Calculated properties

## KNaPtTe₂ in Cmc2₁, point defect Br_Te (7-fold site), substituted fraction x = 1/12
r2SCAN+D3(BJ)-ATM results
remark: doubtful: it includes the strain energy of another functional's geometry
substitution energy: 0.09 eV

## Hf2Ge in P-62m, Zr substituting for Hf (11-fold site), 1 in 18
vdW-DF-cx results
remark: doubtful: it includes the strain energy of another functional's geometry
substitution energy: -0.27 eV

## AuAg₁₅In₄ in P4/mmm, point defect Si_In (site 2 of 2), substituted fraction x = 1/8
PET-MAD-S 1.6 (machine-learned potential) results
substitution energy: 1.09 eV

## 1T-TiS2 in P-3m1, Se substituting for Ti, 1 in 9
r2SCAN+D3(BJ)-ATM+SOC results
substitution energy: 5.64 eV

## Ti₂Ag in I4/mmm, point defect Re_Ti, substituted fraction x = 1/18
PET-OMAD-S (machine-learned potential) results
substitution energy: 0.51 eV

## chalcopyrite CdSnAs2 in I-42d, Y substituting for Cd, 1 in 8
r2SCAN results
substitution energy: -1.03 eV

## La₃Pt₂CuIn₃ in P31m, point defect Gd_La, substituted fraction x = 1/9
HSE06 results
substitution energy: 0.14 eV

## A15 Nb₃Ir, point defect W_Ir, substituted fraction x = 1/8
PBEsol results
remark: doubtful
substitution energy: 1.58 eV

## Cu2ZnGeTe4 in I-42m, Ag substituting for Cu, 1 in 8
PBEsol results
substitution energy: 0.21 eV

## Sr₃HfV₂O₉ in P3̄m1, point defect Fe_V, substituted fraction x = 1/4
r2SCAN results
remark: doubtful
substitution energy: 3.30 eV

## Al₆Ge₅ in R3̄c, point defect Mo_Al, substituted fraction x = 1/24
r2SCAN+D3(BJ)+SOC results
remark: doubtful: it includes the strain energy of another functional's geometry
substitution energy: 2.28 eV

## La₄Te₇ in Cmm2, point defect Br_Te (5-fold site), substituted fraction x = 1/21
PBEsol results
remark: doubtful
substitution energy: -0.50 eV